Calculated properties

r²SCAN+rVV10 predicts that the etch step HCl(g) → Cl (on 3 Ru) + H (on 3 Ru) (HCl breaking its H-Cl bond) on bare Ru(0001) (1.01 nm² cell) (remark: not checked against measurements; no saddle was found) has an activation energy from the initial state of 0.00 eV.
optB88-vdW//r²SCAN+rVV10 gives the reaction butanal → C4H8O(H)* (in which the surface's Si-H bond parts, with what it took from the surface in brackets) on Si(100)-(2×1) with two H per dimer, one on each dimer atom (A = 1.18 nm² per cell) (remark: r2SCAN+rVV10 missed its lab check on barriers) an activation energy from the adsorbed state of 1.20 eV and an apparent activation energy relative to the separated reactants of 0.74 eV.
optB88-vdW//r²SCAN+rVV10 predicts that the reaction O-H* + Ru(EtCp)2 → O-Ru(EtCp)* + EtCpH (Ru(EtCp)2 = bis(ethylcyclopentadienyl)ruthenium) at a full inhibitor layer of aniline (bound by aniline + OH* → C6H6N* + H2O; 4.5 per nm²), less one molecule per cell, on a-Al₂O₃ slab with 7.2 surface OH per nm² (A = 1.11 nm² per cell) (remark: not checked against measurements; a surface atom is drawn up, over an unknown barrier; crowded by its periodic images; from a constrained structure, not a true saddle; one patch of a glass that a learned potential made; the slab has a lower form) has an activation energy from the adsorbed state of 4.43 eV.
rev-vdW-DF2//r²SCAN+rVV10 predicts that the reaction SiMe2(NMe2)2 → SiMe2(NMe2)* + NMe2* (SiMe2(NMe2)2 = bis(dimethylamino)dimethylsilane) on disordered RuO2 layer on Ru(0001), with 3.8 OH per nm² (a model of ruthenium's native oxide) (1.57 nm² cell) (remark: r2SCAN+rVV10 missed its lab check on barriers; includes a change of the surface's moments; includes a rearrangement of the surface; its electronic state is in doubt; one patch of a glass that a learned potential made) has an activation energy from the adsorbed state of 1.21 eV.
optB88-vdW//r²SCAN+rVV10 gives the reaction OH* + aniline → NHPh* + H2O on amorphous MoO3 with 4.1 OH per nm² (a model of molybdenum's native oxide) (1.46 nm² cell) (remark: r2SCAN+rVV10 missed its lab check on barriers; an electron probably moves on adsorption; one patch of a glass that a learned potential made; the adsorbed molecule is an ion) an activation energy from the adsorbed state of 1.42 eV.
RPBE//r²SCAN+rVV10 predicts that the etch step *Hf + *OH + HF(g) → *Hf-F + H2O(g) (HF turning OH into H2O) on hydroxylated monoclinic HfO2(-111), with 2.3 terminal OH and 2.3 bridging OH per nm² (1.31 nm² cell) (remark: not checked against measurements; a barrierless path may exist; a higher saddle may lie on the way; a lower path may exist; the saddle covers only a later part of the step) has an activation energy from the initial state of 0.19 eV and an ETS relative to the separated reactants of -0.88 eV.
rev-vdW-DF2//r²SCAN+rVV10 predicts that the reaction Si-H* + HfCl4 → Si-HfCl3* + HCl (ligand exchange on a hydrogen-ended surface) on Si₀.₅Ge₀.₅(100)(2×1)-H with all dimer atoms singly H-terminated (A = 1.22 nm² per surface cell) (remark: not checked against measurements; one random arrangement of the alloy) has an activation barrier relative to the adsorbed state of 1.60 eV, a TS energy vs. separated reactants of 1.18 eV, an Ea,rev (from adsorbed products) of 0.21 eV and an overall kinetic barrier for reaction and desorption (largest cumulative climb between any state and a later one) of 1.75 eV.
HSE06-D3(BJ)//r²SCAN+rVV10 predicts that the etch step (*O)2Si(OH)2 + H2O(g) + H2O(g) → (*O)Si(OH)3 + *OH + H2O(g) (H2O breaking the Si-O back bond, with a second H2O as the proton's relay; once the site has reacted with 1 H2O) on amorphous SiO₂ slab terminated with OH at an areal density of 4.1 nm⁻² (at the Si atom initially coordinated to four O atoms at 1.62, 1.63, 1.63 and 1.64 Å, breaking the 1.63 Å bond, 1.45 nm² supercell) (remark: r2SCAN+rVV10 missed its lab check on barriers; a higher saddle may lie on the way; one patch of a glass that a learned potential made; one site of one small amorphous model; the surface is metastable, as it has a lower form) has an activation barrier relative to the adsorbed reactants of 1.34 eV, an ETS (relative to separated reactants) of -0.01 eV and an Ea,rev (from adsorbed products) of 0.94 eV.